Compound & Theory & Ge-H distance to the leaving ligand in the reactant [Å] & Total Wiberg-Mayer bond order to the leaving ligand & Relaxed force constant of the bond that breaks [N/m] & Bader charge on the leaving ligand in the reactant [e] & Electronic dissociation energy to unrelaxed fragments [kJ/mol] \\
\hline
gas-phase reaction GeHF3 → GeF3 + H & PBE0-D3(BJ) & 1.507 & 0.88 & 300 & -0.26 & 361 \\